Computed values

Calculations on interstitial Y in amorphous Zr2Al2O7 (charge +3, Fermi level at mid-gap, mean over cells' lowest sites) with DD-PBE0 on r2SCAN geometries (remark: not checked against measurements; a learned potential made the glass) yield a solution energy relative to a free yttrium atom of -9.27 eV.
Calculations on La on Au's site in Au [Fm-3m] with optB86b-vdW on r2SCAN geometries (remark: not checked against measurements) yield a dissolution energy of La, referenced to bulk La of -1.88 eV.
Calculations on an Y_Ti center in cubic TiRu [Pm-3m] (rich limits set by the pure elements or spontaneous vacancies, ignoring other compounds) with r2SCAN meta-GGA (remark: not checked against measurements) yield a heat of solution of bulk yttrium at the Ru-rich limit of 0.25 eV and a heat of solution of bulk yttrium at the Ti-rich limit of 1.95 eV.
With RPBE on rescaled r2SCAN geometries, we obtain for a P_i center in hexagonal WC [P-6m2] (most stable site, P taken from P2 gas) (remark: not checked against measurements; the small cell strains the interstitial, raising its energy) an energy of solution ΔE_sol (ZPE not included) of 5.10 eV and an energy of solution corrected for zero-point vibrations using r2SCAN frequencies of 5.17 eV.
With rev-vdW-DF2 on r2SCAN+rVV10 geometries, we obtain for one H2O molecule in amorphous Si30B8O72 (borosilicate glass, 4 B : 15 Si) (at one cell's lowest site, centred 2.06 Å from the nearest atom of the undisturbed glass, closest contact O to B 1.70 Å) (remark: not checked against measurements; the glass is a bond-switching model) a gas insertion energy E_ins (w.r.t. the free gas, negative for binding) of -0.52 eV.
With PBEsol on r2SCAN geometries, we obtain for Na on Ta's site in Ta5N6 [P63/mcm] (the lowest of the inequivalent sites) (remark: not checked against measurements) a solution energy of Na relative to bulk Na and bulk Ta of 0.67 eV.
With PBEsol on r2SCAN geometries, we obtain for Os on O's site in IrO2 [P42/mnm] (rich limits set by the pure elements or spontaneous vacancies, ignoring other compounds) (remark: not checked against measurements) a heat of solution of bulk osmium at the Ir-rich limit of 6.15 eV and a heat of solution of bulk osmium at the O-rich limit of 7.48 eV.
With RPBE on rescaled r2SCAN geometries, we obtain for one P atom captured by the Si monovacancy in orthorhombic TiSi2 [Cmcm] (the lowest of the inequivalent Si sites, P next to 2 Si and 6 Ti, including the vacancy's formation, P taken from P2 gas, removed Si referred to the pure element) (remark: not checked against measurements) an energy of solution ΔE_sol (ZPE not included) of -0.66 eV and an energy of solution corrected for zero-point vibrations using r2SCAN frequencies of -0.62 eV.
With r2SCAN meta-GGA, we obtain for interstitial Au in amorphous Si2N2O (charge -1, Fermi level at mid-gap, mean over cells' lowest sites) (remark: not checked against measurements; a learned potential made the glass) a heat of solution relative to bulk Au of 1.61 eV and a solution energy relative to a free gold atom of -1.82 eV.
Calculations on Re on Ni's site in Ni2Al3 [P-3m1] (rich limits set by the pure elements or spontaneous vacancies, ignoring other compounds) with RPBE on r2SCAN geometries (remark: not checked against measurements) yield a heat of solution of bulk rhenium at the Ni-rich limit of 2.17 eV and a heat of solution of bulk rhenium at the Al-rich limit of 0.68 eV.
With PBEsol on r2SCAN geometries, we obtain for an extra Co atom in amorphous ZrSiO4 (charge +3, Fermi level at mid-gap, mean over cells' lowest sites) (remark: not checked against measurements; a learned potential made the glass) a heat of solution relative to bulk Co of 2.73 eV and a solution energy relative to a free cobalt atom of -3.09 eV.
Calculations on one Ar atom captured by the C monovacancy in cubic TaC [Fm-3m] (Ar next to 6 Ta and 12 C, including the vacancy's formation, Ar taken from Ar gas, removed C referred to the pure element) with RPBE on rescaled r2SCAN geometries (remark: not checked against measurements) yield an energy of solution ΔE_sol (ZPE not included) of 10.09 eV and an energy of solution corrected for zero-point vibrations using r2SCAN frequencies of 10.14 eV.
With optB86b-vdW on r2SCAN geometries, we obtain for a Ru_Nb center in tetragonal Al3Nb [I4/mmm] (remark: not checked against measurements) a solution energy of Ru relative to bulk Ru and bulk Nb of 0.62 eV.
Calculations on O trapped at a vacancy of Zr in ZrB2 [P6/mmm] (O next to 2 B, including the vacancy's formation, O taken from O2 gas, removed Zr referred to the pure element) with r2SCAN meta-GGA (remark: not checked against measurements) yield an energy of solution ΔE_sol (ZPE not included) of 4.81 eV and a zero-point-corrected energy of solution ΔE_sol of 4.86 eV.
With RPBE on r2SCAN geometries, we obtain for a Sn_Mo center in orthorhombic MoN [Pnma] (rich limits set by the pure elements or spontaneous vacancies, ignoring other compounds) (remark: not checked against measurements; the perfect host can distort, which makes this less sure) a heat of solution of bulk tin at the Mo-rich limit of 4.09 eV and a heat of solution of bulk tin at the N-rich limit of 3.65 eV.
With r2SCAN meta-GGA, we obtain for an extra Co atom in hydrogenated amorphous silicon carbonitride (SiCN:H) with 21% H (charge +2, Fermi level at mid-gap, mean over cells' lowest sites) (remark: not checked against measurements; the glass is a bond-switching model; the guest binds to a flaw of the glass in some cells; the glass settled further in some cells) a heat of solution relative to bulk Co of 2.40 eV and a solution energy relative to a free cobalt atom of -2.23 eV.